LAK on r²SCAN geometries predicts that a Zn atom (bonded to 4 O at 1.91 to 2.00 Å) in amorphous InGaZnO4 (cooled at 3 K/ps) (defect-free, quenched sample 4) (remark: such values missed their lab check; a learned potential made the glass; the sign means little, as η is near 1) has a nuclear quadrupole coupling constant C_Q of ⁶⁷Zn of 17.1 MHz.

HSE06 on r²SCAN geometries predicts that a Zn atom (bonded to 4 O at 1.95 to 2.01 Å) in amorphous In-Ga-Zn-O (In:Ga:Zn = 3:1:2) (defect-free, quenched sample 5) (remark: such values missed their lab check; a learned potential made the glass; the sign means little, as η is near 1) has a nuclear quadrupole coupling constant C_Q of ⁶⁷Zn of -12.4 MHz.

LAK on r²SCAN geometries predicts that a Zn atom (bonded to 4 O; 2.96 Å from the defect) at an O vacancy holding one H (charge -1; as H on metal; the missing O was bonded to 1 Ga and 3 Zn; nearest metals Zn at 1.5 Å, Zn at 1.6 Å, Zn at 1.8 Å, Zn at 2.0 Å and Zn at 3.3 Å) in amorphous ternary oxide containing gallium and zinc in a mole ratio of 1 to 2 (remark: such values missed their lab check; a learned potential made the glass; metals trap two of the electrons, and in HSE06 such forms are almost never as stable as charge +1) has a nuclear quadrupole coupling constant C_Q of ⁶⁷Zn of 20.8 MHz.

HSE06 on r²SCAN geometries predicts that a Zn atom (neighbours O at 1.94, 1.99 and 2.14 Å; H at 1.58 Å; nearest metal Zn at 2.77 Å; 1.58 Å from the defect) at an O vacancy holding one H (charge -1; as H on metal; the missing O was bonded to 2 In and 2 Zn; nearest metals Zn at 1.8 Å, In at 2.0 Å, Zn at 2.3 Å, In at 2.7 Å and In at 3.7 Å) in amorphous In-Ga-Zn oxide (In:Ga:Zn = 5:1:6) (remark: such values missed their lab check; a learned potential made the glass; it may ionize in a larger cell; metals trap two of the electrons, and in HSE06 such forms are almost never as stable as charge +1) has a nuclear quadrupole coupling constant C_Q of ⁶⁷Zn of 24.9 MHz and a ηQ of 0.67.

r²SCAN predicts that a Zn atom (bonded to 4 O; 3.10 Å from the defect) at interstitial H (charge -1; as H on metal; nearest metals Zn at 1.6 Å, Zn at 1.8 Å, Zn at 2.3 Å, Zn at 3.1 Å and In at 3.3 Å) in amorphous ternary oxide containing indium and zinc in a mole ratio of 1 to 2 (remark: such values missed their lab check; a learned potential made the glass; usually not the lowest form at this charge; includes a lasting rearrangement of the glass) has a nuclear quadrupole coupling constant C_Q of ⁶⁷Zn of 29.5 MHz and a ηQ of 0.74.

r²SCAN predicts that a Zn atom (bonded to 4 O; 3.38 Å from the defect) at interstitial H (charge +1; as a hydroxyl; nearest metals Zn at 2.3 Å, Zn at 2.5 Å, In at 2.7 Å, Ga at 2.9 Å and Ga at 3.0 Å) in amorphous In-Ga-Zn-O (In:Ga:Zn = 2:2:1) (remark: such values missed their lab check; a learned potential made the glass; includes a lasting rearrangement of the glass) has a nuclear quadrupole coupling constant C_Q of ⁶⁷Zn of 17.6 MHz and a ηQ of 0.66.

LAK on r²SCAN geometries predicts that a Zn atom (bonded to 5 O at 1.96 to 2.34 Å) in amorphous In-Ga-Zn oxide (In:Ga:Zn = 4:2:3) (defect-free, quenched sample 2) (remark: such values missed their lab check; a learned potential made the glass) has a nuclear quadrupole coupling constant C_Q of ⁶⁷Zn of -14.3 MHz.

r²SCAN predicts that a Zn atom (bonded to 4 O; 2.66 Å from the defect) at interstitial H (charge -1; as H on metal; nearest metals Zn at 1.7 Å, In at 1.9 Å, Zn at 2.7 Å, Ga at 2.9 Å and Zn at 3.4 Å) in amorphous In-Ga-Zn-O (In:Ga:Zn = 1:1:2) (remark: such values missed their lab check; a learned potential made the glass; usually not the lowest form at this charge; includes a lasting rearrangement of the glass) has a nuclear quadrupole coupling constant C_Q of ⁶⁷Zn of 27.0 MHz and a ηQ of 0.64.